ordered Sn$_{0.5}$Ge$_{0.5}$S (space group #14), superlattice with a 2 + 2 repeat | r2SCAN+rVV10 (remark: doubtful) | hole effective mass m$_h$* harmonically averaged over directions 0.296 mₑ
HgBeSiGeAs$_4$ (space group #82), superlattice with a 1 + 1 repeat | HSE06 | calculated bandgap energy 1.11 eV
InBiV$_2$O$_8$ (indium bismuth vanadium oxide) (space group #82), superlattice with a 1 + 1 repeat | PBEsol | absorption edge at α = 10 μm⁻¹ 2.208 eV | optical reflectance for 589 nm light 28.63 % | index of refraction at 589 nm 3.292 | imaginary refractive index (589 nm) 0.170 | index of refraction at 193 nm 2.408 | imaginary refractive index (193 nm) 1.935
Mo2Ni3Pt3 (space group R-3m), 1 + 1 superlattice | rev-vdW-DF2 (remark: doubtful: it includes the strain energy of another functional's geometry) | ΔH$_f$ -0.01 eV per atom
Ti$_4$SnSb (titanium tin antimonide) (space group #187), superlattice with a 1 + 1 repeat | r2SCAN | mass density 6.584 g/cm^3 | mean NN distance 2.754 angstrom | unit-cell edge length a 4.747 angstrom | lattice parameter c 5.583 angstrom | mean interatomic distance between tin and its 11 nearest neighbouring atoms 2.931 angstrom | mean interatomic distance between antimony and its 11 nearest neighbouring atoms 2.934 angstrom
intermetallic Ni$_3$HgAlGa (space group #47), superlattice with a 1 + 1 repeat | SevenNet-0 (machine-learned potential) | ΔH$_f$ -0.33 eV per atom
MoWCoNi (space group P4/mmm), 2 + 2 superlattice | SevenNet-l3i5 (machine-learned potential) | Hill-averaged shear modulus G$_H$ 60.91 GPa | Hill-averaged Young's modulus 169.7 GPa | polycrystalline Poisson's ratio ν (Hill average) 0.393
La$_2$S$_3$ (lanthanum sulfide) (space group #11) | GW (G₀W₀@r2SCAN) | calculated bandgap energy 1.88 eV; vs expt.: La2S3 (phase not stated): band gap = 2.91 eV
ordered LaCoSi$_{1.5}$Ge$_{1.5}$ (space group #31), superlattice with a 2 + 2 repeat | PBEsol | DOS near E$_F$ (about ±0.4 eV) 0.374 states/eV per atom
SrAuSi (strontium gold silicide) (space group #187) | SevenNet-l3i5 (machine-learned potential) | Hill-averaged shear modulus G$_H$ 21.12 GPa | Hill-averaged Young's modulus 56.65 GPa | elastic stiffness constant C$_{11}$ 108.6 GPa | elastic stiffness constant C$_{12}$ 68.84 GPa | elastic stiffness constant C$_{13}$ 38.94 GPa | elastic stiffness constant C$_{33}$ 63.42 GPa
AgGaS2 (space group P3m1) | LDA (remark: doubtful: it includes the strain energy of another functional's geometry) | ΔH$_f$ -0.49 eV per atom; vs expt.: AgGaS2 (I-42d): formation enthalpy = -302.8 kJ/mol (298 K, EMF)
Cu$_2$AuGaS$_4$ (copper gold gallium sulfide) (space group #121) | r2SCAN | ΔH$_f$ -0.39 eV per atom
Zn2CrWN4 (space group P3m1), 1 + 1 superlattice | PET-OMat-S (machine-learned potential) | ΔH$_f$ -0.24 eV per atom
Al$_2$In$_2$PNSb$_2$ (space group #25), superlattice with a 1 + 1 repeat | PBEsol | ΔH$_f$ -0.04 eV per atom
MgZnC (magnesium zinc carbide) (space group #216), superlattice with a 1 + 1 repeat | PBEsol | S-wave velocity of the polycrystalline material 4.134 km/s | θ$_D$ from the mean sound velocity 595.4 K
PdTeSe (space group #156), superlattice with a 1 + 1 repeat | r2SCAN+D3(BJ)+SOC | average volume per atom 21.9 A^3/atom